Calculated properties

Q: What does DFT-HSE06 give for Sn$_{3}$BaTe$_{4}$ in Cmmm, no. 65?
A: The calculated bandgap is 0.62 eV.

Task: estimate the r2SCAN+U result for CdInNpCl6 in P-31c.
Answer: magnetic moment 0.44 Bohr magnetons per atom

Q: What does DFT-r2SCAN give for InCo$_{3}$Sc$_{4}$ in P4/mmm, no. 123?
A: The plasma energy is 3.63 eV, the root-mean-square Fermi velocity is 5.49 ×10⁵ m/s, the ρ$_{0λ}$ product is 22.3 ×10⁻¹⁶ Ω m², the minimum plasma frequency is 2.86 eV, the highest plasma frequency ω$_{p}$ in any direction is 3.96 eV and the best-axis ρλ is 18.2 ×10⁻¹⁶ Ω m².

Task: estimate the r2SCAN+rVV10 result for Bi$_{5}$MnPr$_{3}$ in P6$_{3}$/mcm, no. 193.
Answer: V$_{zz}$(Mn) 0.38 ×10²¹ V/m², η$_{Q}$(Mn) 0.00, size of the Mn NMR quadrupolar coupling C$_{Q}$ 3.05 MHz and highest Mn NQR frequency 0.916 MHz

Q: What does DFT-r2SCAN give for Ta4Mo3Rh in Pmmm?
A: The L* is 83, the redness (a*) is -2, the color parameter b* is 7 and the chroma in the CIE L*a*b* colour space is 7.

Task: estimate the r2SCAN+rVV10 result for C8H6N6NiZn in C2/c.
Answer: E$_{form}$ 0.08 eV/atom

Task: estimate the DFT-r2SCAN result for Bi$_{2}$RuZr$_{3}$Sc$_{3}$ in P$\bar{6}$2m, no. 189.
Answer: size of the Zr NMR quadrupolar coupling C$_{Q}$ 16.6 MHz, highest Zr NQR frequency 4.56 MHz, V$_{zz}$(Ru) 10.4 ×10²¹ V/m², η$_{Q}$(Ru) 0.00, size of the Ru NMR quadrupolar coupling C$_{Q}$ 115 MHz and highest Ru NQR frequency 34.6 MHz

Q: What does DFT-r2SCAN give for In$_{5}$Mn$_{2}$Hf$_{4}$ in P2/m, no. 10?
A: The density of states at the Fermi level is 0.48 per eV per atom.

Task: estimate the r2SCAN+rVV10 result for C$_{20}$H$_{36}$Cl$_{2}$CuN$_{12}$O$_{8}$ in P$\bar{1}$, no. 2.
Answer: energy separation between the spin-up and spin-down valence band maxima 0.75 eV and absolute difference between majority- and minority-spin CBM energies 0.44 eV

Q: What does DFT-r2SCAN give for AlNi$_{4}$Ti$_{3}$ in P4/mmm, no. 123?
A: The volume is 13.0 Å³ per atom.

Task: estimate the DFT-r2SCAN result for ReFeP in Pnma.
Answer: shear modulus 176 GPa, Young's modulus E 444 GPa, transverse contraction ratio 0.26, mass per unit volume 13 g/cm^3, bulk modulus (K) 311 GPa and universal elastic anisotropy (A$_{U}$) 0.12

Q: What does DFT-r2SCAN give for LaPd2BiSb in P4/nmm?
A: The E$_{form}$ is -0.86 eV/atom.

Q: What does DFT-HSE06 give for ZrK$_{2}$Te$_{3}$ in P2$_{1}$/c, no. 14?
A: The calculated minimum vertical gap between the valence and conduction bands is 0.73 eV, the calculated E$_{g}$^SOC is 0.63 eV and the calculated minimum direct band gap with spin-orbit coupling is 0.63 eV.

Task: estimate the r2SCAN+rVV10 result for C7H13NO2S2 in P21.
Answer: shear modulus 8.5 GPa, Young's modulus E 21.3 GPa, transverse contraction ratio 0.25, mass per unit volume 1.57 g/cm^3, bulk modulus (K) 14.1 GPa and universal elastic anisotropy (A$_{U}$) 1.2

Q: What does DFT-r2SCAN give for Ag$_{9}$Sr$_{2}$Ba in R$\bar{3}$m, no. 166?
A: The density of states at the Fermi level is 0.45 per eV per atom.

Task: estimate the r2SCAN+U result for MnAg$_{3}$O$_{4}$ in C2/c, no. 15.
Answer: energy separation between the spin-up and spin-down valence band maxima 0.32 eV and absolute difference between majority- and minority-spin CBM energies 0.48 eV

Q: What does DFT-r2SCAN give for Pd$_{7}$ScBa$_{2}$P$_{3}$ in I$\bar{4}$m2, no. 119?
A: The real dielectric function ε$_{1}$(633 nm) is 0.84 and the dielectric loss factor ε″ at 633 nm wavelength is 14.

Task: estimate the DFT-r2SCAN result for DyTbO$_{2}$Se in P3m1, no. 156.
Answer: density-of-states mass of conduction electrons 0.99 m_0, N$_{c}$ at 300 K 2.5e+19 cm⁻³, CB1–CB2 separation 2.26 eV, effective hole mass 0.76 m_0, effective hole mass for density of states calculations 1.9 m_0 and valence-band effective DOS at 300 K 6.8e+19 cm⁻³

Task: estimate the DFT-r2SCAN result for CoIr6B3 in P21/m.
Answer: D(E$_{F}$) with spin-orbit interaction 0.44 per eV per atom and E$_{coh}$ (SOC) 6.30 eV/atom

Q: What does DFT-r2SCAN give for Li4PaHf3S8 in R-3m?
A: The protactinium 6d occupation number per atom is 2.9, the protactinium 5f occupation number per atom is 1.8, the barycentre of the filled part of the Pa 5f band referenced to the Fermi energy is -1.70 eV, the hafnium 5d occupation number per atom is 2.9, the sulfur 3p occupation number per atom is 4.7 and the barycentre of the filled part of the S 3p band referenced to the Fermi energy is -4.72 eV.

Q: What does DFT-r2SCAN give for Zr4FeRh in I422?
A: The intensity reflection coefficient at 450 nm is 53 %, the intensity reflection coefficient at 550 nm is 58 %, the intensity reflection coefficient at 633 nm is 61 % and the intensity reflection coefficient at 650 nm is 62 %.

Q: What does DFT-r2SCAN give for ZnLa$_{5}$Ge$_{2}$ in I4/mcm, no. 140?
A: The spontaneous magnetization is 0.035 T and the spin polarisation P(E$_{F}$) is -1 %.

Q: What does r2SCAN+U give for Li$_{2}$CrCO$_{7}$P in P2$_{1}$, no. 4?
A: The splitting between the top valence band and the next same-spin band is 0.01 eV.

Q: What does DFT-r2SCAN give for Ni3Cu in Imm2?
A: The spontaneous magnetization is 0.51 T and the spin polarisation P(E$_{F}$) is -61 %.